First-principles data

Compound & Space group & Case & Functional & Electronic density of states near the Fermi level (within about 0.4 eV) [states/eV per atom] & Total energy per atom referenced to zero strain [meV/atom] & Mean in-plane stress σ$_{∥}$ (positive = tensile) [GPa] \\
\hline
Nb$_{4}$AlTe$_{8}$ & No. 216 & -3% (111) biaxial strain & DFT-PBEsol & 0.477 & 12.95 & -3.368 \\